Computed values

suspended 6-cation-layer-thick TiO2 membrane cut parallel to the (101) plane of anatase (I41/amd), 2×1 cell, bare, doped with 1 La for Ti and 1 F for O per 39 Å² cell, dopants in the outermost cation layer; r2SCAN+rVV10 (remark: not checked against measurements); average effective coordination number (ECN) of lanthanum atoms: 4.8; average bond length d_avg at the La site: 2.289 angstrom; mean La Bader charge: 2.21 e; mean count of cations coordinating F: 2; average bond length d_avg at the F site: 2.200 angstrom; mean F Bader charge: -0.79 e
isolated slab with 6 metal-atom layers built from bulk ferroelectric Pca21 HfO2 in the (100) orientation, polar axis c, 1×2 cell, bare, doped with 1 La for Hf and 1 F for O per 51 Å² cell, dopants in the outermost cation layer; r2SCAN+rVV10 (remark: not checked against measurements; the doped film is only metastable); average effective coordination number (ECN) of lanthanum atoms: 3.8; average bond length d_avg at the La site: 2.305 angstrom; mean La Bader charge: 2.20 e; mean count of cations coordinating F: 2; average bond length d_avg at the F site: 2.290 angstrom; mean F Bader charge: -0.79 e